Computed values

## Ga2AgNaS4 (I-4)
r²SCAN results
electron effective mass: 0.23 m₀

## Sr2NF (R-3m)
mTASK results
electron effective mass: 0.62 m₀